When Zn$_{2}$Be$_{8}$Se$_{7}$S$_{3}$ in P2 is calculated with r²SCAN+rVV10, without spin-orbit coupling, at 300 K, the conduction-band density of states effective mass is 0.38 m₀ and the hole density-of-states effective mass is 1.02 m₀.
When GaVI2Br in Cmcm is calculated with r²SCAN+rVV10, the conduction-band density of states effective mass is 2.15 m₀, the hole density-of-states effective mass is 1.59 m₀, the smallest vertical gap to the next band up among states near the conduction band edge is 0.22 eV, the effective electron mass m$_{n}$* in the direction of lowest mass is 1.08 m₀, the heaviest principal electron mass is 2.97 m₀ and the energy separation between the CBM and the opposite-spin conduction band edge is 0.67 eV.
We ran r²SCAN+rVV10 on NaLu$_{2}$AgO$_{4}$ in P$\bar{3}$m1 and found that its conduction-band density of states effective mass is 0.75 m₀, its hole density-of-states effective mass is 12.86 m₀, its smallest vertical gap to the next band up among states near the conduction band edge is 1.59 eV, its effective electron mass m$_{n}$* in the direction of lowest mass is 0.58 m₀, its heaviest principal electron mass is 0.97 m₀ and its energy separation between the CBM and the opposite-spin conduction band edge is 0.00 eV.
When ScAlTeO$_{6}$ in P4$_{2}$nm is calculated with r²SCAN+rVV10, the conduction-band density of states effective mass is 0.61 m₀, the hole density-of-states effective mass is 1.74 m₀, the smallest vertical gap to the next band up among states near the conduction band edge is 0.09 eV, the effective electron mass m$_{n}$* in the direction of lowest mass is 0.65 m₀, the heaviest principal electron mass is 0.68 m₀ and the energy separation between the CBM and the opposite-spin conduction band edge is 0.00 eV.
We ran r²SCAN+rVV10 on PbGaF$_{7}$ in P2$_{1}$ and found that its conduction-band density of states effective mass is 0.46 m₀, its hole density-of-states effective mass is 22.79 m₀, its smallest vertical gap to the next band up among states near the conduction band edge is 2.21 eV, its effective electron mass m$_{n}$* in the direction of lowest mass is 0.42 m₀, its heaviest principal electron mass is 0.51 m₀ and its energy separation between the CBM and the opposite-spin conduction band edge is 0.00 eV.
We ran r²SCAN on Li$_{2}$BeSiSe$_{4}$ in Pc and found that its conduction-band density of states effective mass is 2.12 m₀, its hole density-of-states effective mass is 1.12 m₀, its smallest vertical gap to the next band up among states near the conduction band edge is 0.00 eV, its effective electron mass m$_{n}$* in the direction of lowest mass is 0.60 m₀, its heaviest principal electron mass is 1.95 m₀ and its energy separation between the CBM and the opposite-spin conduction band edge is 0.00 eV.
When Mg11CdZn12O24 in Pm is calculated with r²SCAN+rVV10, the conduction-band density of states effective mass is 0.29 m₀, the hole density-of-states effective mass is 5.00 m₀, the smallest vertical gap to the next band up among states near the conduction band edge is 2.20 eV, the effective electron mass m$_{n}$* in the direction of lowest mass is 0.29 m₀, the lowest hole effective mass in any crystal direction is 1.72 m₀ and the highest hole effective mass in any crystal direction is 9.31 m₀.
We ran r²SCAN+rVV10 on TlHo$_{2}$(AsO$_{4}$)$_{3}$ in C2/c and found that its conduction-band density of states effective mass is 0.46 m₀, its hole density-of-states effective mass is 11.38 m₀, its smallest vertical gap to the next band up among states near the conduction band edge is 0.70 eV, its effective electron mass m$_{n}$* in the direction of lowest mass is 0.41 m₀, its heaviest principal electron mass is 0.52 m₀ and its energy separation between the CBM and the opposite-spin conduction band edge is 0.00 eV.
We ran r²SCAN+rVV10, without spin-orbit coupling, at 300 K on ordered Ge$_{0.5}$Si$_{0.5}$Se$_{2}$ in I$\bar{4}$ and found that its conduction-band density of states effective mass is 0.63 m₀ and its hole density-of-states effective mass is 1.76 m₀.
When Dy$_{6}$OsO$_{12}$ in R$\bar{3}$ is calculated with r²SCAN+rVV10, the conduction-band density of states effective mass is 4.10 m₀, the hole density-of-states effective mass is 4.04 m₀, the smallest vertical gap to the next band up among states near the conduction band edge is 3.89 eV, the effective electron mass m$_{n}$* in the direction of lowest mass is 4.71 m₀, the heaviest principal electron mass is 6.12 m₀ and the energy separation between the CBM and the opposite-spin conduction band edge is 0.60 eV.
We ran r²SCAN on KNa$_{3}$Pt$_{4}$As$_{4}$S$_{8}$ in P1 and found that its conduction-band density of states effective mass is 1.43 m₀, its hole density-of-states effective mass is 1.83 m₀, its average hole effective mass (r2SCAN) is 1.23 m₀, its smallest vertical gap to the next band up among states near the conduction band edge is 0.04 eV, its effective electron mass m$_{n}$* in the direction of lowest mass is 0.47 m₀ and its heaviest principal electron mass is 1.36 m₀.
We ran r²SCAN+rVV10 on zinc-blende CdTe in F$\bar{4}$3m and found that its conduction-band density of states effective mass is 0.09 m₀, its hole density-of-states effective mass is 1.68 m₀, its smallest vertical gap to the next band up among states near the conduction band edge is 3.71 eV, its effective electron mass m$_{n}$* in the direction of lowest mass is 0.10 m₀, its heaviest principal electron mass is 0.10 m₀ and its energy separation between the CBM and the opposite-spin conduction band edge is 0.00 eV. In the lab, it shows an electron mass of 0.11 m_e (density-of-states).
When Mg$_{2}$C$_{3}$ in C2/m is calculated with r²SCAN, the conduction-band density of states effective mass is 0.53 m₀, the hole density-of-states effective mass is 2.23 m₀, the smallest vertical gap to the next band up among states near the conduction band edge is 0.49 eV, the effective electron mass m$_{n}$* in the direction of lowest mass is 0.17 m₀, the heaviest principal electron mass is 1.54 m₀ and the energy separation between the CBM and the opposite-spin conduction band edge is 0.00 eV.
When ZnBe$_{4}$Se$_{4}$S in P2$_{1}$ is calculated with r²SCAN+rVV10, without spin-orbit coupling, at 300 K, the conduction-band density of states effective mass is 2.09 m₀ and the hole density-of-states effective mass is 1.27 m₀.
When Zn$_{3}$(BO$_{3}$)$_{2}$ in Pnnm is calculated with r²SCAN+rVV10, the conduction-band density of states effective mass is 0.39 m₀, the hole density-of-states effective mass is 1.92 m₀, the smallest vertical gap to the next band up among states near the conduction band edge is 1.47 eV, the effective electron mass m$_{n}$* in the direction of lowest mass is 0.35 m₀, the heaviest principal electron mass is 0.44 m₀ and the energy separation between the CBM and the opposite-spin conduction band edge is 0.00 eV.
When ZnBe4S5 in P21 is calculated with r²SCAN, the conduction-band density of states effective mass is 1.22 m₀, the hole density-of-states effective mass is 1.64 m₀, the smallest vertical gap to the next band up among states near the conduction band edge is 0.00 eV, the effective electron mass m$_{n}$* in the direction of lowest mass is 0.47 m₀, the heaviest principal electron mass is 0.81 m₀ and the energy separation between the CBM and the opposite-spin conduction band edge is 0.00 eV.